Within HSE06+D3(BJ), sulfur in No. 58 (at p = 3 GPa) is found to have a calculated minimum direct band gap of 3.009 eV.
ordered LiLuPdSn0.5Si0.5 in No. 160 (fixed Li2Lu2Pd2SiGe cell) was studied in HSE06, where its calculated minimum direct band gap equals 1.200 eV and its hole effective mass (harmonic mean over directions) equals 0.206 mₑ.
Within sX-LDA, RhSbS in No. 31 is found to have a calculated minimum direct band gap of 1.299 eV.
Ca2Hf2S3O3 in No. 42 was studied in GW (G₀W₀@r2SCAN), where its calculated minimum direct band gap equals 3.216 eV.
ZnHfO3 in No. 140 was studied in r2SCANh, where its calculated minimum direct band gap equals 1.970 eV.
carbon dioxide phase III (at p = 1 GPa) was studied in rVV10, where its calculated minimum direct band gap equals 6.954 eV.
Within PBEsol0, tetragonal scheelite lutetium niobate is found to have a calculated minimum direct band gap of 6.285 eV.
Within AM05, akimotoite (magnesium metasilicate) in No. 148 (-3% (11-20) biaxial strain) is found to have a calculated minimum direct band gap of 6.645 eV. When unstrained MgSiO3 (enstatite, Pbca) is measured, the band gap is 8.8 eV (300 K, normal-incidence specular reflectance).